Formula  Space group  Functional  Density of states within about 0.2 eV of the Fermi level [states/eV per atom]  Mean Fermi velocity [10⁵ m/s]
AlMoN₂  #166  DFT (PBEsol)  0.286  6.219